DFT results

Compound	Space group	Case	Theory	Remark	Result
MgTiIrAl	F-43m	-	PBEsol	-	formation energy -0.6 eV atom⁻¹
InSiS3	P-31m	+1% uniaxial strain along [1-100]	DD-r²SCANH	-	computed electronic band gap 2.6 eV
chalcopyrite CdSiAs2	I-42d	-2.25% biaxial strain in the (100) plane	PBEsol	-	electron effective mass 0.06 m_0
NbMnGa	I4mm	-	AM05+SOC	-	computed electronic band gap 0.0 eV
ordered Ta1.5Nb1.5Pt	Pmm2	-	HSE06	without LO-TO splitting	highest Γ-point phonon frequency 297 cm-1
LaCuAuSn2	I-4m2	-	r2SCAN	-	ρ 9.094 g/cc; mean NN distance 2.841 Å; cell length a 4.555 Å; length of lattice vector c 11.21 Å; average nearest-neighbor distance at the 5-coordinate Sn site 2.700 Å
TaMoCo3Al3	Pmm2	-	PBEsol	-	electronic DOS in a window of about ±0.2 eV centered on the Fermi energy 0.885 states/eV per atom; spin polarization near EF -15.54 %; highest spin moment of any atom 0.997 Bohr magnetons
wurtzite BeSe	P63mc	-	r2SCAN	-	V/N 17 Å³/atom
MgPb4SSe4	I4/m	+0.5% biaxial strain in the (001) plane	SG4	-	harmonic average of the effective mass of holes over crystal directions 0.182 m_0; energy relative to the unstrained structure 0.574 meV atom⁻¹; direction-averaged in-plane stress σip (positive for tension) 0.729 GPa
MoCo5	Cmmm	-	SOGGA	-	net magnetic moment μ 0.7 Bohr magnetons per atom
Cu3Sc3SiSe8	P-4	-	HSE06	-	computed lowest direct band-gap energy E_dir 2.556 eV
V2Pd2GeSi	Pmc21	on the lattice of Ta2Pd2GeSi	HSEsol	-	computed electronic band gap 0.0 eV
CuCo5	Cmmm	+2.25% biaxial strain in the (100) plane, other dimensions held	HSE06	doubtful: the cells may be in different spin or electronic states, so their differences needn't come from the stated change	electronic DOS in a window of about ±0.2 eV centered on the Fermi energy 0.311 states/eV per atom; spin polarization near EF -36.82 %; highest spin moment of any atom 2.141 Bohr magnetons
Ta3Ru	Pm-3n	-	HSE03	-	V/N 17 Å³/atom
BaYCu2Ge2	P-3m1	-	MS-B86bl	-	V/N 22 Å³/atom
C6H6N2O2Te	P-1	-	rVV10	-	incompressibility 14 GPa
AgCu4NiBi2	Pm	-	LDA	-	V/N 16 Å³/atom
RbNaPb2Bi2	P3m1	-	PBEsol	without LO-TO splitting	highest Γ-point phonon frequency 143 cm-1
Li6PO5Cl	F-43m	-	HSE06	-	computed lowest direct band-gap energy E_dir 7.324 eV; median energy of optical transitions 12.75 eV
SnSi5N8	I-4	on the lattice of GeSi5N8	DD-RSH-CAM	-	computed lowest direct band-gap energy E_dir 6.164 eV
Ba3SrPd2O6	C2	-	HSE06	-	computed electronic band gap 1.9 eV
CaMg5As4	P-3m1	+1% biaxial strain in the (0001) plane	PBEsol	-	electron effective mass 0.36 m_0
ScOF	Pmmn	-	MVS	doubtful	electron effective mass 1.83 m_0
Cd2Al3	P-3m1	-	HSE06	-	frequency of the lowest Γ-point optical mode (negative values denote imaginary frequencies) 72.02 cm-1